Simulation summary

Calculations on trigonal Ta2WMoP4 in P3m1 with WC (remark: doubtful: it includes the strain energy of another functional's geometry) yield a ΔEf of -0.76 eV per atom.